Simulation summary

SnGeSe2 in R3m by r²SCAN+rVV10 → total magnetic moment per atom 0.0 μB/atom
trigonal Pb₃Ga₄O₆(AsO₄)₂ in P321 by hybrid DFT (HSE06) → computed bandgap energy 4.0 eV
hexagonal Ba₂PtSe in P6₃/mmc, neutral selenium vacancy, at the Se-rich extreme by r²SCAN+rVV10 → defect formation enthalpy ΔHf 4.2 eV
Zn4Te3Se in P-43m by r²SCAN+rVV10 → K0 55 GPa